Simulation summary

According to MACE-MPA-0 (machine-learned potential), ordered CoNiHf0.5Zr0.5Si2 [C222, no. 21] has a V/N of 14 Å³/atom.